DFT results

At the rev-vdW-DF2 level, ordered ZrPtTeS₀.₅Se₂.₅ [Pm] shows a density of electronic states g(E) within roughly 0.4 eV on either side of the Fermi level of 0.217 states/eV per atom and a mixing energy relative to Zr₂Pt₂S₃Se₅ and Zr₂Pt₂Te₃Se₅ in the Pm structure of 25.91 meV atom⁻¹. According to PBEsol, V_Zr⁰ (site 1 of 2) in N₆Nb₃TiZr₂ [P3m1] (48-atom cell) has a density of electronic states g(E) within roughly 0.4 eV on either side of the Fermi level of 0.365 states/eV per atom. According to PBEsol, V_Mg⁰ (14-fold site) in AgInMg₃ [Pm3̄m] (30-atom cell) has a density of electronic states g(E) within roughly 0.4 eV on either side of the Fermi level of 0.345 states/eV per atom. At the r2SCAN+D3(BJ) level, O₈SnV₃ [P2] shows a density of electronic states g(E) within roughly 0.4 eV on either side of the Fermi level of 0.253 states/eV per atom, a spin polarization near EF of 99.76 % and a maximum local spin moment of 0.993 μ_B. According to PBEsol, Cd substituting for Pd (next to 7 Ge and 1 Pd) in Pd3Ge4 [R-3m] (1 in 12) has a density of electronic states g(E) within roughly 0.4 eV on either side of the Fermi level of 0.390 states/eV per atom. At the PBEsol level, a neutral H interstitial in Mg5Zn3 [P63/mcm] (32-atom cell) shows a density of electronic states g(E) within roughly 0.4 eV on either side of the Fermi level of 0.335 states/eV per atom. At the HSE06 level, ordered Zr₂.₅Ti₀.₅Zn₂ [P4/mmm] shows a density of electronic states g(E) within roughly 0.4 eV on either side of the Fermi level of 0.560 states/eV per atom. According to MVS, O substituting for N in Hf4CN [I41md] (1 in 6) has a density of electronic states g(E) within roughly 0.4 eV on either side of the Fermi level of 0.376 states/eV per atom.